Relaxed structures from a DFT study of S on Sb's site at the Ga core of the 30° Shockley partial in GaSb (F-43m)

They can include metastable forms and reference structures, such as a clean host or a free molecule. Learned potentials proposed many of the starting structures, and made any amorphous part.

The defect in the dipole's cell (Ga288SSb287, charge +1), relaxed in r2SCAN:
576
Lattice="23.1983 -21.2788 1.0439 21.9976 21.2788 -0.9209 0 0 17.3492" pbc="T T T"
Sb 13.516 10.18 -0.386
Ga 31.073 11.066 -0.314
Sb 18.606 6.639 -0.196
Sb 26.128 6.624 -0.165
Ga 21.117 7.512 -0.162
Ga 28.618 7.509 -0.224
Sb 21.086 10.167 -0.175
Sb 28.591 10.158 -0.228
Ga 23.592 11.047 -0.171
Ga 16.041 11.058 -0.25
Sb 16.067 13.725 -0.223
Ga 26.091 14.588 -0.164
Sb 23.713 3.083 -0.077
Ga 18.676 3.985 -0.125
Ga 26.204 3.973 -0.106
Sb 23.592 13.703 -0.132
Ga 18.592 14.594 -0.143
Sb 26.118 17.243 -0.084
Sb 18.655 17.253 -0.054
Ga 21.176 18.153 -0.026
Sb 14.021 -0.481 0.15
Ga 23.831 0.431 0.055
Ga 16.465 0.451 0.059
Ga 14.039 -3.143 0.304
Ga 29.069 -3.1 0.267
Sb 31.694 -7.502 0.435
Sb 34.235 -3.876 0.44
Ga 11.61 -6.824 0.5
Ga 34.211 -6.566 0.537
Sb 11.629 -4.212 0.508
Sb 9.08 -7.582 0.64
Ga 6.606 -3.134 0.773
Ga 36.78 -3.052 0.939
Sb 6.646 -0.456 0.934
Ga 4.209 0.477 1.047
Sb 44.589 -0.458 1.182
Ga 42.113 0.445 1.249
Sb 4.559 3.119 1.304
Sb 36.942 -0.411 1.425
Ga 7.117 3.986 1.375
Sb 7.177 6.648 1.478
Ga 37.321 4.064 1.625
Sb 37.357 6.699 1.654
Ga 9.715 7.498 1.692
Sb 12.361 3.045 1.832
Sb 34.852 3.189 1.769
Ga 32.364 7.539 1.788
Sb 32.351 10.184 1.811
Ga 12.255 11.095 1.755
Sb 14.812 6.636 1.864
Sb 29.887 6.636 1.929
Sb 17.31 10.18 1.935
Sb 10.366 -0.674 2.004
Ga 14.869 3.976 1.951
Ga 29.974 3.987 1.992
Sb 22.375 6.625 2.016
Ga 17.33 7.519 1.957
Ga 24.875 7.506 2.006
Sb 24.842 10.158 1.994
Ga 27.339 11.038 1.95
Ga 19.827 11.053 1.991
Sb 19.839 13.711 2.03
Sb 27.331 13.688 1.985
Ga 22.349 14.595 2.048
Sb 32.518 -0.444 2.139
Sb 19.947 3.092 2.069
Sb 27.485 3.087 2.053
Ga 22.449 3.972 2.08
Sb 22.398 17.252 2.136
Ga 24.905 18.15 2.113
Sb 25.134 -0.454 2.214
Ga 20.101 0.444 2.245
Ga 27.623 0.434 2.174
Ga 22.734 -17.267 2.333
Sb 17.613 -0.449 2.289
Ga 12.736 0.437 2.262
Sb 20.218 -18.166 2.356
Sb 22.824 -14.613 2.424
Ga 25.339 -13.728 2.437
Ga 22.834 -6.64 2.439
Sb 22.774 -3.986 2.37
Ga 17.757 -3.102 2.395
Ga 25.277 -3.106 2.375
Ga 17.851 -13.702 2.493
Sb 17.855 -11.055 2.518
Sb 25.365 -11.07 2.47
Ga 20.354 -10.174 2.471
Ga 27.882 -10.191 2.519
Sb 20.332 -7.522 2.454
Sb 27.876 -7.531 2.493
Ga 15.317 -6.661 2.533
Sb 15.275 -4.007 2.481
Sb 30.352 -3.985 2.48
Ga 32.861 -3.064 2.534
Ga 30.392 -6.645 2.577
Ga 10.336 -3.262 2.614
Sb 32.94 -11.1 2.686
Ga 12.851 -10.219 2.658
Sb 12.836 -7.578 2.69
Sb 35.477 -7.503 2.742
Ga 34.815 0.687 2.656
Ga 7.825 -6.714 2.826
Sb 7.841 -4.072 2.887
Ga 38.01 -6.661 2.986
Ga 8.107 0.449 2.994
Sb 38.068 -4 3.08
Ga 40.615 -3.132 3.171
Sb 3.043 -0.46 3.22
Ga 0.569 0.453 3.287
Sb 40.891 -0.477 3.406
Ga 38.428 0.387 3.515
Sb 8.426 3.066 3.53
Sb 38.537 3.081 3.73
Ga 36.115 7.567 3.841
Ga 10.995 3.882 3.924
Ga 33.616 4.162 3.944
Sb 10.993 6.573 3.894
Sb 33.598 6.769 3.967
Ga 13.514 7.499 4.006
Sb 13.516 10.179 3.953
Ga 31.098 11.044 4.009
Sb 31.209 3.083 4.15
Sb 18.6 6.633 4.144
Ga 28.635 7.518 4.11
Sb 28.601 10.167 4.105
Ga 16.039 11.059 4.094
Sb 16.059 13.725 4.128
Sb 16.157 3.091 4.164
Ga 18.673 3.976 4.219
Ga 26.221 3.97 4.222
Sb 26.145 6.624 4.168
Ga 21.113 7.509 4.178
Sb 21.087 10.165 4.162
Ga 23.594 11.048 4.168
Sb 23.603 13.706 4.204
Ga 18.583 14.594 4.203
Ga 26.107 14.592 4.173
Ga 31.275 0.402 4.316
Sb 23.728 3.087 4.254
Sb 18.637 17.252 4.301
Sb 26.154 17.252 4.25
Ga 21.156 18.149 4.321
Sb 28.807 -0.46 4.395
Sb 21.4 -0.449 4.399
Ga 16.297 0.446 4.428
Ga 23.886 0.436 4.378
Sb 23.976 -18.161 4.498
Ga 26.504 -17.263 4.519
Ga 21.515 -3.101 4.529
Sb 13.795 -0.476 4.544
Ga 19.017 -17.27 4.566
Sb 19.083 -14.613 4.64
Sb 26.589 -14.607 4.611
Ga 21.583 -13.722 4.604
Sb 21.6 -11.066 4.636
Ga 24.106 -10.184 4.636
Sb 24.09 -7.528 4.618
Ga 26.6 -6.653 4.647
Ga 19.081 -6.641 4.625
Sb 19.023 -3.989 4.561
Sb 26.544 -3.998 4.568
Ga 14.012 -3.125 4.644
Ga 29.049 -3.106 4.611
Ga 29.115 -13.728 4.679
Sb 29.154 -11.064 4.702
Ga 16.609 -10.176 4.697
Sb 16.586 -7.529 4.688
Sb 14.123 -11.081 4.791
Ga 31.68 -10.184 4.826
Sb 31.697 -7.506 4.771
Ga 11.549 -6.651 4.845
Sb 34.246 -3.885 4.77
Ga 34.217 -6.572 4.871
Sb 11.524 -3.981 4.86
Sb 9.078 -7.585 4.971
Ga 6.667 -3.149 5.106
Ga 36.813 -3.085 5.248
Sb 6.911 -0.481 5.212
Ga 34.901 0.7 5.172
Ga 4.41 0.45 5.338
Sb 44.505 -0.461 5.558
Ga 42.029 0.447 5.64
Sb 4.578 3.109 5.629
Sb 37.178 -0.466 5.696
Ga 7.125 3.978 5.693
Sb 7.186 6.643 5.803
Ga 37.342 4.069 5.905
Sb 34.874 3.205 6.05
Sb 37.369 6.704 5.984
Ga 9.72 7.497 6.023
Ga 12.254 11.096 6.092
Sb 12.321 3.025 6.188
Sb 14.799 6.619 6.207
Ga 32.352 7.576 6.168
Sb 32.345 10.209 6.177
Ga 14.848 3.952 6.295
Ga 29.941 3.987 6.299
Sb 29.883 6.639 6.271
Ga 17.32 7.508 6.297
Ga 24.884 7.501 6.339
Sb 17.307 10.17 6.272
Sb 24.846 10.153 6.331
Ga 19.826 11.045 6.328
Ga 27.344 11.029 6.29
Sb 27.328 13.679 6.329
Sb 32.753 -0.38 6.414
Sb 19.963 3.094 6.405
Sb 27.465 3.086 6.405
Ga 22.468 3.972 6.418
Sb 22.383 6.624 6.352
Sb 19.843 13.703 6.364
Ga 22.354 14.593 6.381
Ga 24.915 18.155 6.437
Ga 20.13 0.445 6.541
Sb 22.408 17.251 6.464
Sb 17.649 -0.452 6.56
Sb 25.105 -0.458 6.582
Ga 27.584 0.433 6.557
Sb 20.243 -18.166 6.721
Ga 22.75 -17.265 6.688
Sb 22.771 -3.987 6.714
Ga 17.762 -3.104 6.719
Ga 25.272 -3.109 6.717
Sb 22.825 -14.609 6.766
Ga 17.86 -13.697 6.822
Ga 25.336 -13.718 6.779
Sb 25.369 -11.06 6.809
Ga 20.357 -10.171 6.811
Sb 20.33 -7.519 6.798
Sb 27.887 -7.519 6.83
Ga 22.832 -6.641 6.782
Sb 15.28 -4.009 6.8
Sb 30.376 -3.961 6.81
Ga 12.569 0.42 6.763
Sb 17.859 -11.051 6.857
Ga 27.887 -10.18 6.859
Ga 15.324 -6.661 6.859
Ga 30.406 -6.627 6.909
Ga 32.889 -3.019 6.851
Sb 32.941 -11.102 7.022
Ga 12.852 -10.219 6.957
Sb 12.842 -7.58 6.955
Sb 35.47 -7.502 7.084
Ga 10.306 -3.26 7.139
Ga 7.826 -6.74 7.171
Ga 37.999 -6.65 7.338
Sb 7.82 -4.097 7.26
Sb 38.04 -3.985 7.444
Ga 40.584 -3.118 7.522
Sb 3.1 -0.453 7.482
Ga 7.935 0.476 7.499
Ga 0.624 0.455 7.567
Sb 10.289 -0.668 7.751
Sb 40.757 -0.454 7.801
Ga 38.272 0.485 7.95
Sb 8.387 3.089 7.885
Sb 38.51 3.144 8.068
Sb 10.983 6.581 8.236
Ga 36.116 7.577 8.169
Ga 10.974 3.895 8.272
Ga 33.631 4.036 8.273
Sb 33.631 6.681 8.293
Ga 13.508 7.502 8.344
Sb 13.515 10.181 8.289
Sb 28.597 10.151 8.449
Ga 31.085 11.045 8.367
Ga 16.04 11.058 8.43
Sb 16.175 3.088 8.497
Sb 31.184 3.119 8.479
Ga 18.679 3.984 8.549
Sb 18.608 6.638 8.479
Sb 26.138 6.621 8.513
Ga 21.119 7.511 8.512
Ga 28.63 7.501 8.452
Sb 21.088 10.166 8.499
Ga 23.594 11.046 8.503
Sb 16.066 13.724 8.462
Sb 23.593 13.701 8.542
Ga 18.591 14.595 8.533
Ga 26.093 14.586 8.51
Ga 31.421 0.476 8.563
Sb 23.731 3.085 8.605
Ga 26.23 3.97 8.581
Sb 26.119 17.241 8.59
Sb 18.653 17.253 8.623
Sb 28.928 -0.448 8.696
Ga 23.838 0.432 8.731
Ga 16.465 0.45 8.734
Ga 21.175 18.154 8.65
Sb 23.993 -18.162 8.843
Sb 14.021 -0.482 8.824
Sb 21.348 -0.448 8.75
Ga 19.017 -17.263 8.91
Ga 26.519 -17.266 8.854
Sb 26.595 -14.609 8.941
Ga 21.582 -13.72 8.944
Sb 19.008 -3.985 8.901
Sb 26.558 -3.986 8.904
Ga 21.503 -3.099 8.869
Ga 29.069 -3.099 8.941
Sb 19.08 -14.607 8.979
Ga 29.123 -13.738 9.011
Sb 21.605 -11.063 8.974
Sb 29.156 -11.07 9.038
Ga 16.599 -10.177 9.034
Ga 24.111 -10.179 8.975
Sb 16.571 -7.527 9.029
Sb 24.099 -7.523 8.955
Ga 19.067 -6.638 8.965
Ga 26.61 -6.643 8.982
Ga 14.039 -3.144 8.978
Sb 14.101 -11.056 9.127
Sb 31.691 -7.506 9.109
Sb 34.223 -3.88 9.108
Ga 31.679 -10.185 9.163
Ga 11.611 -6.827 9.173
Ga 34.208 -6.568 9.212
Sb 11.629 -4.214 9.182
Sb 9.086 -7.598 9.318
Ga 6.608 -3.136 9.445
Ga 36.762 -3.038 9.608
Sb 6.647 -0.458 9.608
Ga 4.211 0.477 9.722
Sb 44.586 -0.457 9.859
Ga 42.11 0.446 9.924
Sb 4.561 3.119 9.98
Ga 7.118 3.987 10.05
Sb 36.929 -0.388 10.1
Sb 7.178 6.649 10.153
Ga 37.336 4.076 10.27
Sb 37.361 6.709 10.321
Ga 9.715 7.499 10.367
Ga 12.255 11.098 10.43
Sb 12.36 3.045 10.505
Sb 34.847 3.265 10.491
Sb 14.812 6.636 10.538
Ga 32.375 7.528 10.486
Sb 32.355 10.176 10.512
Ga 14.868 3.976 10.623
Sb 29.895 6.633 10.616
Ga 17.33 7.518 10.631
Sb 17.311 10.177 10.61
Ga 27.341 11.037 10.623
Sb 10.367 -0.675 10.677
Sb 19.948 3.092 10.742
Ga 30 3.983 10.695
Sb 22.377 6.624 10.69
Ga 24.877 7.505 10.679
Sb 24.843 10.157 10.668
Ga 19.828 11.053 10.665
Sb 19.84 13.711 10.704
Sb 27.333 13.687 10.658
Ga 22.35 14.595 10.721
Sb 32.533 -0.432 10.829
Ga 27.638 0.434 10.848
Sb 27.506 3.088 10.757
Ga 22.451 3.971 10.753
Sb 22.399 17.252 10.81
Ga 24.906 18.15 10.787
Sb 25.144 -0.452 10.89
Ga 12.736 0.437 10.936
Ga 20.101 0.443 10.918
Ga 22.744 -17.267 11.03
Sb 22.777 -3.983 11.046
Sb 17.613 -0.449 10.964
Sb 20.23 -18.167 11.066
Sb 22.827 -14.612 11.102
Ga 25.341 -13.726 11.115
Sb 25.367 -11.068 11.147
Ga 20.357 -10.171 11.144
Sb 20.334 -7.519 11.129
Ga 22.836 -6.637 11.115
Ga 17.757 -3.102 11.07
Ga 25.28 -3.104 11.052
Ga 17.856 -13.696 11.16
Sb 17.858 -11.05 11.19
Ga 27.884 -10.187 11.195
Sb 27.879 -7.527 11.169
Ga 15.317 -6.661 11.209
Sb 15.275 -4.007 11.156
Sb 30.356 -3.977 11.154
Ga 32.867 -3.057 11.207
Ga 12.851 -10.217 11.329
Ga 30.395 -6.639 11.251
Ga 10.337 -3.264 11.288
Ga 34.805 0.77 11.299
Sb 32.941 -11.098 11.361
Sb 12.836 -7.577 11.365
Sb 35.476 -7.499 11.417
Ga 7.827 -6.717 11.498
Sb 7.842 -4.074 11.56
Ga 38.005 -6.642 11.664
Ga 8.109 0.45 11.667
Sb 38.053 -3.973 11.758
Ga 40.608 -3.128 11.845
Sb 3.045 -0.461 11.895
Ga 0.571 0.454 11.962
Sb 40.884 -0.473 12.082
Ga 38.418 0.384 12.192
Sb 8.43 3.066 12.204
Sb 38.481 3.075 12.407
Ga 36.121 7.582 12.505
Ga 10.998 3.883 12.597
Sb 10.995 6.574 12.569
Sb 13.517 10.18 12.627
Ga 33.685 4.135 12.722
Sb 33.62 6.755 12.689
Ga 13.515 7.5 12.68
Ga 31.093 11.055 12.688
Sb 16.154 3.091 12.836
Sb 18.6 6.631 12.817
Sb 26.142 6.625 12.845
Ga 28.631 7.522 12.783
Sb 21.087 10.165 12.835
Sb 28.599 10.17 12.782
Ga 23.593 11.05 12.84
Ga 16.039 11.062 12.766
Sb 16.059 13.73 12.798
Ga 26.107 14.593 12.845
Sb 23.721 3.086 12.93
Sb 31.256 3.075 12.874
Ga 18.67 3.975 12.89
Ga 26.211 3.972 12.901
Ga 21.111 7.509 12.85
Sb 23.603 13.707 12.877
Ga 18.584 14.596 12.876
Sb 26.155 17.252 12.923
Ga 23.884 0.436 13.048
Ga 31.287 0.395 13.012
Sb 18.637 17.255 12.973
Ga 21.156 18.15 12.994
Sb 28.814 -0.458 13.075
Sb 21.398 -0.45 13.072
Ga 16.296 0.446 13.102
Sb 23.988 -18.162 13.184
Ga 26.514 -17.262 13.2
Sb 19.022 -3.991 13.236
Sb 26.549 -3.995 13.245
Ga 21.514 -3.102 13.204
Sb 13.794 -0.475 13.218
Ga 18.985 -17.268 13.263
Sb 19.075 -14.615 13.313
Sb 26.593 -14.606 13.287
Ga 21.581 -13.725 13.28
Sb 21.597 -11.068 13.311
Ga 24.106 -10.183 13.312
Sb 24.091 -7.527 13.294
Ga 26.602 -6.65 13.323
Ga 19.08 -6.643 13.3
Ga 14.012 -3.124 13.319
Ga 29.056 -3.102 13.289
Ga 29.118 -13.726 13.355
Sb 29.156 -11.06 13.378
Ga 16.611 -10.177 13.371
Sb 16.586 -7.53 13.364
Sb 31.698 -7.5 13.446
Sb 34.242 -3.88 13.444
Sb 14.122 -11.071 13.465
Ga 31.682 -10.179 13.502
Ga 11.548 -6.649 13.519
Ga 34.219 -6.571 13.549
Sb 11.524 -3.979 13.535
Sb 9.075 -7.577 13.649
Ga 6.667 -3.147 13.777
Ga 34.893 0.854 13.829
Ga 36.788 -3.044 13.924
Sb 6.913 -0.48 13.885
Ga 4.413 0.45 14.012
Sb 44.505 -0.46 14.23
Ga 42.028 0.447 14.312
Sb 4.588 3.109 14.305
Sb 37.146 -0.403 14.386
Ga 7.133 3.978 14.368
Sb 7.19 6.643 14.478
Ga 37.204 4.017 14.573
S 34.879 3.258 14.67
Sb 37.317 6.668 14.656
Ga 9.723 7.498 14.698
Ga 32.341 7.593 14.847
Ga 12.256 11.097 14.767
Sb 12.322 3.026 14.863
Sb 14.799 6.619 14.881
Sb 29.877 6.644 14.948
Sb 17.308 10.17 14.944
Sb 32.34 10.223 14.856
Ga 14.849 3.952 14.969
Ga 29.929 3.993 14.976
Sb 22.378 6.625 15.025
Ga 17.321 7.508 14.969
Ga 24.877 7.505 15.011
Sb 24.841 10.157 15.004
Ga 19.826 11.046 15.001
Ga 27.338 11.035 14.963
Sb 19.844 13.704 15.036
Sb 27.326 13.683 15.003
Sb 32.783 -0.31 15.115
Sb 19.953 3.093 15.078
Sb 27.455 3.085 15.079
Ga 22.454 3.972 15.088
Ga 22.354 14.594 15.054
Sb 22.409 17.251 15.137
Ga 24.916 18.155 15.111
Sb 17.647 -0.453 15.234
Ga 20.127 0.444 15.214
Ga 27.572 0.431 15.228
Sb 25.095 -0.461 15.254
Sb 20.233 -18.167 15.397
Ga 22.747 -17.261 15.364
Sb 22.826 -14.607 15.441
Sb 22.766 -3.994 15.388
Ga 17.76 -3.105 15.393
Ga 25.268 -3.113 15.392
Ga 12.569 0.421 15.438
Ga 17.835 -13.74 15.496
Ga 25.339 -13.713 15.454
Sb 17.837 -11.081 15.531
Sb 25.373 -11.055 15.484
Ga 20.341 -10.191 15.485
Ga 27.893 -10.171 15.534
Sb 20.321 -7.534 15.473
Sb 27.898 -7.506 15.505
Ga 15.324 -6.661 15.534
Ga 22.824 -6.65 15.456
Sb 15.279 -4.009 15.475
Sb 30.401 -3.929 15.487
Ga 32.926 -2.977 15.533
Ga 12.851 -10.216 15.633
Sb 12.84 -7.578 15.631
Ga 30.421 -6.605 15.586
Sb 32.943 -11.1 15.697
Sb 35.473 -7.501 15.759
Ga 7.82 -6.728 15.844
Ga 10.306 -3.258 15.814
Sb 7.818 -4.088 15.934
Ga 37.999 -6.639 16.002
Sb 38.037 -3.969 16.105
Ga 40.585 -3.116 16.194
Sb 3.102 -0.453 16.155
Ga 0.626 0.455 16.239
Ga 7.935 0.476 16.174
Sb 10.29 -0.667 16.427
Sb 40.762 -0.453 16.474
Ga 38.277 0.47 16.642
Sb 8.39 3.089 16.561
Sb 38.43 3.131 16.735
Ga 10.976 3.894 16.947
Ga 33.671 4.015 16.909
Sb 10.984 6.581 16.91
Sb 33.647 6.668 16.937
Ga 36.122 7.581 16.854
Ga 13.509 7.501 17.019
Sb 31.201 3.111 17.121
Ga 31.39 0.469 17.25
Sb 16.173 3.088 17.173
Sb 21.342 -0.451 17.423
Sb 28.904 -0.45 17.368
Sb 23.999 -18.162 17.51
Ga 26.524 -17.265 17.524
Ga 21.5 -3.102 17.543
Ga 18.962 -17.264 17.557
Sb 26.598 -14.608 17.614
Ga 21.576 -13.725 17.616
Sb 21.599 -11.068 17.648
Ga 24.108 -10.182 17.649
Sb 24.097 -7.526 17.629
Ga 19.065 -6.642 17.639
Sb 19.006 -3.988 17.575
Sb 26.558 -3.988 17.577
Sb 19.068 -14.612 17.656
Ga 29.125 -13.737 17.684
Sb 29.158 -11.069 17.712
Ga 16.598 -10.182 17.709
Sb 16.57 -7.532 17.702
Ga 26.609 -6.645 17.656
Sb 14.099 -11.055 17.803
Ga 31.681 -10.182 17.836
